r²SCAN predicts that interstitial P in BN (space group F-43m) (remark: this charge state isn't settled) has a nearest-neighbour P–N distance, charge state 0 of 1.68 Å.
DD-RSH-CAM predicts that P in an interstitial position in Al3 N4 Y1 (space group Cm) (alloy with an ordered atomic arrangement) (remark: this charge state isn't settled) has a nearest-neighbour P–N distance, charge state -1 of 1.66 Å.